Compound & System & Functional & Remark & Result \\
\hline
gallium zinc oxide (amorphous, 1 Ga per 1 Zn) & O atom (bonded to 1 Ga and 3 Zn; 3.30 Å from the defect) at interstitial H (charge -1; as a hydroxyl; nearest metals Zn at 2.5 Å, Ga at 2.6 Å, Zn at 2.6 Å, Zn at 2.6 Å and Zn at 2.6 Å) & r2SCAN meta-GGA & such values missed their lab check; a learned potential made the glass; it may ionize in a larger cell; metals trap two of the electrons, and in HSE06 such forms are almost never as stable as charge +1; includes a lasting rearrangement of the glass & nuclear quadrupole coupling constant C_Q of ¹⁷O 3.06 MHz; EFG asymmetry parameter η 0.89 \\
amorphous InGaZnO4 of low density (5.53 g/cm³) & O atom (bonded to 2 In and 1 Ga; 3.62 Å from the defect) at interstitial H (charge +1; as a hydroxyl; nearest metals Zn at 2.4 Å, In at 2.6 Å, In at 2.7 Å, Ga at 2.9 Å and In at 3.4 Å) & r2SCAN meta-GGA & such values missed their lab check; a learned potential made the glass; includes a lasting rearrangement of the glass & nuclear quadrupole coupling constant C_Q of ¹⁷O 5.06 MHz; EFG asymmetry parameter η 0.52 \\
amorphous InGaZnO_x (In/Ga/Zn molar ratio 1/1/4) & O atom (bonded to 1 In and 3 Zn; 2.93 Å from the defect) at an O vacancy holding one H (charge +1; as H on metal; the missing O was bonded to 1 In, 1 Ga and 1 Zn; nearest metals In at 1.8 Å, Zn at 2.5 Å, Ga at 2.6 Å, In at 3.2 Å and Zn at 3.4 Å) & r2SCAN meta-GGA & such values missed their lab check; a learned potential made the glass; the sign means little, as η is near 1 & nuclear quadrupole coupling constant C_Q of ¹⁷O 2.51 MHz; EFG asymmetry parameter η 0.91 \\
indium zinc oxide (amorphous, 1 In per 1 Zn) & O atom (bonded to 3 In and 1 Zn; 2.93 Å from the defect) at an O vacancy (charge 0; the missing O was bonded to 2 In and 2 Zn; nearest metals Zn at 1.6 Å, In at 2.0 Å, Zn at 2.1 Å, In at 2.3 Å and Zn at 3.4 Å) & HSE06 on r2SCAN geometries & such values missed their lab check; a learned potential made the glass; it may ionize in a larger cell & nuclear quadrupole coupling constant C_Q of ¹⁷O -2.53 MHz \\
amorphous In-Ga-Zn oxide (In:Ga:Zn = 4:1:1) & O atom (bonded to 2 In, 1 Ga and 1 Zn; 2.79 Å from the defect) at an O vacancy holding one H (charge -1; as H on metal; the missing O was bonded to 4 In; nearest metals Ga at 1.7 Å, In at 1.7 Å, In at 1.8 Å, In at 3.2 Å and Zn at 3.6 Å) & HSE06 on r2SCAN geometries & such values missed their lab check; a learned potential made the glass; it may ionize in a larger cell; metals trap two of the electrons, and in HSE06 such forms are almost never as stable as charge +1 & nuclear quadrupole coupling constant C_Q of ¹⁷O -1.56 MHz \\
amorphous InGaZnO_x (In/Ga/Zn molar ratio 2/1/1) & O atom (bonded to 1 Ga and 3 Zn; 3.82 Å from the defect) at an O vacancy holding two H (charge +2; as one H on metal and a hydroxyl; the missing O was bonded to 1 In, 1 Ga and 1 Zn; nearest metals Ga at 1.8 Å, Zn at 2.1 Å, In at 2.1 Å, Ga at 3.0 Å and Zn at 3.6 Å) & r2SCAN meta-GGA & such values missed their lab check; a learned potential made the glass; includes a lasting rearrangement of the glass & nuclear quadrupole coupling constant C_Q of ¹⁷O 3.46 MHz; EFG asymmetry parameter η 0.42 \\
gallium zinc oxide (amorphous, 5 Ga per 1 Zn) & O atom (bonded to 2 Ga and 1 Zn; 2.80 Å from the defect) at an O vacancy (charge +2; the missing O was bonded to 3 Ga and 1 Zn; nearest metals Ga at 2.1 Å, Ga at 2.3 Å, Ga at 2.8 Å, Zn at 2.9 Å and Ga at 3.1 Å) & LAK on r2SCAN geometries & such values missed their lab check; a learned potential made the glass; includes a lasting rearrangement of the glass & nuclear quadrupole coupling constant C_Q of ¹⁷O 5.08 MHz \\
amorphous InGaZnO_x (In/Ga/Zn molar ratio 10/1/1) & O atom (of a hydroxyl; neighbours In at 2.11 Å (which has 6 O), In at 2.13 Å (6 O); H at 0.973 Å; 0.97 Å from the defect) at interstitial H (charge +1; as a hydroxyl; nearest metals In at 2.6 Å, In at 2.6 Å, Ga at 2.7 Å, In at 3.1 Å and Zn at 3.2 Å) & r2SCAN meta-GGA & such values missed their lab check; a learned potential made the glass & nuclear quadrupole coupling constant C_Q of ¹⁷O -6.72 MHz; EFG asymmetry parameter η 0.60 \\
indium zinc oxide (amorphous, 2 In per 1 Zn) & O atom (bonded to 2 In and 2 Zn; 3.41 Å from the defect) at an O vacancy (charge +2; the missing O was bonded to 1 In and 3 Zn; nearest metals Zn at 2.0 Å, Zn at 2.0 Å, Zn at 2.3 Å, In at 2.7 Å and In at 3.3 Å) & HSE06 on r2SCAN geometries & such values missed their lab check; a learned potential made the glass & nuclear quadrupole coupling constant C_Q of ¹⁷O -0.94 MHz \\
indium gallium oxide (amorphous, 1 In per 5 Ga) & O atom (bonded to 3 Ga at 1.82 to 1.89 Å), defect-free, quenched sample 1 & LAK on r2SCAN geometries & such values missed their lab check; a learned potential made the glass & nuclear quadrupole coupling constant C_Q of ¹⁷O 4.95 MHz \\
amorphous InGaZnO_x (In/Ga/Zn molar ratio 2/1/2) & O atom (of a hydroxyl; neighbours Zn at 1.90 Å (which has 4 O), In at 2.10 Å (6 O); H at 1.011 Å; 1.01 Å from the defect) at interstitial H (charge -1; as a hydroxyl; nearest metals Zn at 2.3 Å, Zn at 2.4 Å, In at 2.5 Å, In at 2.7 Å and In at 3.3 Å) & HSE06 on r2SCAN geometries & such values missed their lab check; a learned potential made the glass; metals trap two of the electrons, and in HSE06 such forms are almost never as stable as charge +1; includes a lasting rearrangement of the glass & nuclear quadrupole coupling constant C_Q of ¹⁷O 4.08 MHz; EFG asymmetry parameter η 0.60 \\
amorphous InGaZnO_x (In/Ga/Zn molar ratio 1/4/1) & O atom (bonded to 2 Ga and 1 Zn; 2.76 Å from the defect) at an O vacancy holding one H (charge -1; as H on metal; the missing O was bonded to 1 In and 2 Ga; nearest metals Ga at 1.4 Å, In at 1.9 Å, Ga at 2.1 Å, In at 3.4 Å and Ga at 3.5 Å) & r2SCAN meta-GGA & such values missed their lab check; a learned potential made the glass; metals trap two of the electrons, and in HSE06 such forms are almost never as stable as charge +1 & nuclear quadrupole coupling constant C_Q of ¹⁷O 6.16 MHz; EFG asymmetry parameter η 0.38 \\
amorphous InGaZnO_x (In/Ga/Zn molar ratio 1/2/1) & O atom (bonded to 1 In, 1 Ga and 1 Zn; to 2 In, 1 Ga and 1 Zn without the defect; 2.85 Å from the defect) at an O vacancy holding one H (charge +1; as H on metal; the missing O was bonded to 1 In, 1 Ga and 1 Zn; nearest metals Ga at 1.7 Å, Zn at 1.9 Å, In at 2.9 Å, Zn at 3.5 Å and Ga at 3.5 Å) & HSE06 on r2SCAN geometries & such values missed their lab check; a learned potential made the glass; includes a lasting rearrangement of the glass & nuclear quadrupole coupling constant C_Q of ¹⁷O 3.13 MHz \\
indium gallium oxide (amorphous, 1 In per 2 Ga) & O atom (bonded to 3 Ga; 3.94 Å from the defect) at interstitial H (charge -1; as H on metal; nearest metals In at 1.8 Å, Ga at 1.9 Å, Ga at 3.2 Å, In at 3.3 Å and Ga at 3.7 Å) & LAK on r2SCAN geometries & such values missed their lab check; a learned potential made the glass; usually not the lowest form at this charge & nuclear quadrupole coupling constant C_Q of ¹⁷O 6.41 MHz \\
amorphous InGaZnO_x (In/Ga/Zn molar ratio 1/3/2) & O atom (bonded to 1 Ga and 2 Zn; 2.65 Å from the defect) at interstitial H (charge -1; as H on metal; nearest metals Ga at 1.6 Å, Ga at 2.5 Å, Zn at 2.8 Å, Zn at 2.9 Å and Zn at 3.4 Å) & r2SCAN meta-GGA & such values missed their lab check; a learned potential made the glass; usually not the lowest form at this charge; includes a lasting rearrangement of the glass & nuclear quadrupole coupling constant C_Q of ¹⁷O 4.38 MHz; EFG asymmetry parameter η 0.20 \\
amorphous In-Ga-Zn oxide (In:Ga:Zn = 3:1:1) & O atom (bonded to 3 In at 2.10 to 2.14 Å) (the lower in coupling of 2 such), defect-free, quenched sample 3 & r2SCAN meta-GGA & such values missed their lab check; a learned potential made the glass & nuclear quadrupole coupling constant C_Q of ¹⁷O 4.16 MHz; EFG asymmetry parameter η 0.58 \\
amorphous Ga-Zn oxide (Ga:Zn = 1:2) & O atom (bonded to 1 Ga and 2 Zn at 1.83 to 1.97 Å), defect-free, quenched sample 1 & HSE06 on r2SCAN geometries & such values missed their lab check; a learned potential made the glass & nuclear quadrupole coupling constant C_Q of ¹⁷O 3.90 MHz \\
amorphous In-Ga-Zn oxide (In:Ga:Zn = 2:3:1) & O atom (bonded to 1 In and 2 Ga; 2.67 Å from the defect) at an O vacancy holding one H (charge -1; as H on metal; the missing O was bonded to 2 In and 1 Ga; nearest metals Ga at 1.8 Å, In at 2.2 Å, In at 2.2 Å, Ga at 3.4 Å and In at 3.5 Å) & r2SCAN meta-GGA & such values missed their lab check; a learned potential made the glass; it may ionize in a larger cell; metals trap two of the electrons, and in HSE06 such forms are almost never as stable as charge +1; includes a lasting rearrangement of the glass & nuclear quadrupole coupling constant C_Q of ¹⁷O 3.15 MHz; EFG asymmetry parameter η 0.45 \\
indium zinc oxide (amorphous, 1 In per 3 Zn) & O atom (bonded to 3 In and 1 Zn; 3.41 Å from the defect) at interstitial H (charge -1; as H on metal; nearest metals Zn at 1.6 Å, Zn at 1.9 Å, In at 2.9 Å, Zn at 3.0 Å and Zn at 3.0 Å) & r2SCAN meta-GGA & such values missed their lab check; a learned potential made the glass; usually not the lowest form at this charge & nuclear quadrupole coupling constant C_Q of ¹⁷O 4.27 MHz; EFG asymmetry parameter η 0.50 \\
amorphous InGaZnO_x (In/Ga/Zn molar ratio 3/1/2) & O atom (bonded to 2 In and 1 Ga; 3.29 Å from the defect) at an O vacancy (charge +2; the missing O was bonded to 1 In, 1 Ga and 2 Zn; nearest metals Zn at 2.6 Å, Zn at 2.9 Å, Ga at 3.1 Å, In at 3.1 Å and In at 3.4 Å) & HSE06 on r2SCAN geometries & such values missed their lab check; a learned potential made the glass; includes a lasting rearrangement of the glass & nuclear quadrupole coupling constant C_Q of ¹⁷O 5.13 MHz \\
amorphous InGaZnO_x (In/Ga/Zn molar ratio 1/1/2) & O atom (bonded to 1 In, 1 Ga and 1 Zn at 1.83 to 2.11 Å), defect-free, quenched sample 2 & r2SCAN with semicore states & such values missed their lab check; a learned potential made the glass & nuclear quadrupole coupling constant C_Q of ¹⁷O 5.87 MHz \\
gallium zinc oxide (amorphous, 1 Ga per 5 Zn) & O atom (bonded to 1 Ga and 2 Zn; 3.87 Å from the defect) at interstitial H (charge -1; as a hydroxyl; nearest metals Zn at 2.2 Å, Ga at 2.3 Å, Zn at 2.5 Å, Zn at 2.6 Å and Zn at 2.7 Å) & LAK on r2SCAN geometries & such values missed their lab check; a learned potential made the glass; metals trap two of the electrons, and in HSE06 such forms are almost never as stable as charge +1; includes a lasting rearrangement of the glass & nuclear quadrupole coupling constant C_Q of ¹⁷O 3.54 MHz \\
amorphous InGaZnO_x (In/Ga/Zn molar ratio 4/2/3) & O atom (bonded to 1 Ga and 2 Zn; 2.03 Å from the defect) at an O vacancy (charge +2; the missing O was bonded to 1 In, 1 Ga and 1 Zn; nearest metals Zn at 2.1 Å, Ga at 2.4 Å, In at 2.5 Å, In at 3.0 Å and Zn at 3.0 Å) & r2SCAN meta-GGA & such values missed their lab check; a learned potential made the glass & nuclear quadrupole coupling constant C_Q of ¹⁷O 5.47 MHz; EFG asymmetry parameter η 0.37 \\
indium gallium oxide (amorphous, 2 In per 1 Ga) & O atom (bonded to 4 In; 3.60 Å from the defect) at an O vacancy (charge 0; the missing O was bonded to 3 In and 1 Ga; nearest metals In at 1.7 Å, In at 2.0 Å, Ga at 2.2 Å, In at 2.7 Å and Ga at 3.3 Å) & r2SCAN meta-GGA & such values missed their lab check; a learned potential made the glass; includes a lasting rearrangement of the glass & nuclear quadrupole coupling constant C_Q of ¹⁷O 2.16 MHz; EFG asymmetry parameter η 0.12 \\